Calculations on the V-W-Mo compound V3W3Mo (P-1, no. 2) with GGA-PBEsol (remark: without LO-TO splitting) yield a highest zone-center phonon of 292 cm-1.

Calculations on the Mg-La-Sc compound Mg3La4Sc (P4/mmm, no. 123) with PET-OMat-S (machine-learned potential) (remark: without LO-TO splitting) yield a highest zone-center phonon of 195 cm-1.